1. K3Co2F7 (I4/mmm): a test of r2SCAN+U's magnetic order (no splitting calculated) mean AM spin splitting at the HSE06 level 0.000 eV
2. Ca2Si5N8 (Cc): hybrid DFT (HSE06) average volume per atom 12.0 Å³ per atom
3. Fe3Co4Ga (R-3m): DFT (r2SCAN) net spin moment 1.88 μ_B/atom
4. Cs2LiYSb2 (P42/nmc): DFT (r2SCAN) net spin moment 0.00 μ_B/atom
5. MnVO3 (R-3): DFT (r2SCAN) average volume per atom 10.4 Å³ per atom
6. CaAl2Si2-type BaCd2As2: hybrid DFT (HSE06) enthalpy of formation -0.76 eV atom⁻¹
7. Sr3Mn2P2F4 (I4/mmm): DFT (r2SCAN) largest atomic magnetic moment 3.75 μ_B, magnetic polarization J 0.00 T, energetic preference for ferromagnetism over the lowest-lying alternative ordering -565 meV per magnetic atom
8. RbZr4Br5 (P21/m): DFT (r2SCAN) enthalpy of formation -1.31 eV atom⁻¹
9. La3InC (Pm-3m): DFT (r2SCAN) net spin moment 0.00 μ_B/atom
10. Fe(OH)Cl2·H2O (P-1): r2SCAN+rVV10 average volume per atom 13.4 Å³ per atom
11. SrNi5GeP2 (Cmcm): DFT (r2SCAN) calculated density 6.83 g/cm³, signed distance to the hull of all other phases (positive above) -20 meV/atom, cohesive energy per atom 4.64 eV atom⁻¹, DOS(EF) 0.51 per eV per atom
12. LaCeAl2O6 (R32), temperature: 1600: PET-OMat, by heating in classical dynamics Ts (first symmetry-changing transition of the MD-averaged structure, universal ML potential) 150 K
13. ScB3C (Cmmm): DFT (r2SCAN) average volume per atom 9.9 Å³ per atom
14. Cs2GeSe3 (C2/m): hybrid DFT (HSE06) calculated energy band gap 2.67 eV
15. YMn4In (F-43m): DFT (r2SCAN) calculated energy band gap 0.00 eV
16. Mn2SeS (P-6m2): r2SCAN+rVV10 calculated density 5.07 g/cm³, signed distance to the hull of all other phases (positive above) 11 meV/atom, cohesive energy per atom 4.18 eV atom⁻¹